Simulation summary

Ru5V4Zr (P4/mmm, #123)
functional: DFT (PBEsol)
DOS within ~0.4 eV of EF: 1.147 states/eV per atom

TiRhCoZn (F-43m)
functional: PET-OMat-S (machine-learned potential)
volume: 13.3 Å³/atom